First-principles data

Q: What does r²SCAN give for a Ga–Mg defect pair (Ga_As–Mg_Ga) in zinc blende gallium(III) arsenide in F-43m, cubic (charge -1, atom: As with 3 Ga at 2.43 to 2.44 Å and 1 Mg at 2.52 Å, 2.5 Å from the defect)?
A: The Bader charge of As (ground state) is -0.97 e and the change in the Bader charge of As (from the perfect crystal) is -0.30 e.

Task: estimate the r²SCAN result for Si on In's site next to a vacancy of In in CuAu-I ordered InGaAs2 in P-4m2 (In and Ga in alternate (001) planes (the real alloy is mostly random), charge -2).
Answer: Bader charge of As (one atom 4.0 Å from the defect's centre) -0.54 e, Bader charge of As (one atom 4.3 Å from the defect's centre) -0.76 e, Bader charge of In (mean over 2 atoms 4.5 Å from the defect's centre) 0.68 e, Bader charge of Ga (mean over 4 atoms 5.4 Å from the defect's centre) 0.64 e and Bader charge of In (one atom 6.0 Å from the defect's centre) 0.68 e